DFT results

With DFT (r2SCAN), we obtain for alpha-ThSi2-type lanthanum digermanide (space group I4₁/amd) a net moment of 0.0 μB/atom. With DFT (r2SCAN), we obtain for GdNiC2 (space group Amm2) a net moment of 0.0 μB/atom.